N12-SX run on YZr3N4 [Pm-3m] finished: calculated band gap = 0.00 eV
r2SCAN run on tetragonal Ba3Y [P4/mmm] finished: calculated band gap = 0.00 eV
evGW0@PBEsol run on orthorhombic CsAuHgTe2 [Cmme] finished: calculated band gap = 1.57 eV
sX-LDA run on tetragonal SnGe2SiTe8 [P-4] finished: calculated band gap = 0.37 eV